Calculated properties

formula & space group & case & theory & remark & result \\
\hline
reconstructed adsorbate-free β-Si3N4(0001) & - & one impact of a neutral 35 eV Ar atom, normal incidence, aimed at a point 0.1 Å from the middle of the widest gap between the top atoms, trajectory passing 0.24 Å from N 1.7 Å below the top and 1.54 Å from Si 1.9 Å below the top, slab at 0 K, at peak force on the projectile & r²SCAN+rVV10 on r²SCAN geometries & not checked against measurements; one trajectory, not a mean & potential energy U, with U = 0 for the slab at rest and the projectile infinitely far away 12.49 eV \\
bare hexagonal La2O3(0001) & - & ordered monolayer of the carboxylic acid C7H6O2 (R-COOH → RCOO* + H*, R = phenyl, H* on a surface anion), 2.99 molecules per nm², 2 per cell & BEEF-vdW on rev-vdW-DF2 geometries & this kind of calculation missed its lab check; such changes were mostly too negative; includes a rearrangement of the surface & coating-induced work function change Δφ from the vacuum level shift under flat-band conditions -0.89 eV \\
cobalt silicide (CoSi2) & Fm-3m, #225 & vacancy-mediated Pt diffusion, starting from Pt_Si + V_Si, lowest-energy pair with Pt moved to the Co site & r2SCAN & not checked against measurements; a structure wasn't relaxed in its final electronic state; an upper bound; activation energies built on it missed their lab check & migration barrier in all three dimensions 2.14 eV; highest transition-state energy among the impurity hops, referenced to the ground-state impurity–vacancy complex 2.01 eV \\
amorphous In-Ga-Zn oxide (In:Ga:Zn = 5:1:3) & - & O atom (bonded to 3 In and 1 Ga; 3.99 Å from the defect) at an O vacancy (charge 0; the missing O was bonded to 2 In and 2 Zn; nearest metals Zn at 1.5 Å, In at 1.9 Å, In at 2.0 Å, Zn at 2.9 Å and Zn at 3.5 Å) & r2SCAN & not checked against measurements; a learned potential made the glass; the structure isn't a minimum in HSE06; with the core hole its sign may differ & initial-state ΔBE(O 1s) vs. the O mean in the defect-free film -0.08 eV; initial-state chemical shift of the O 1s XPS binding energy from the same atom's defect-free value 0.00 eV \\